Simulation summary

Compound; System; Theory; Remark; Defect charge state in electronic equilibrium with the electrode [e]; Electron transfer to the electrode from the defect (QTAIM/Bader), number of electrons
O vacancy in TiN(001)/m-HfO₂(010)/TiN(001); within the monoclinic HfO₂ layer, d = 6.9 Å from the electrode's outermost plane, interface 1, 4 Hf neighbours, 9.4×10¹³ cm^-2; LAK; one site in one model; 0.00; -0.01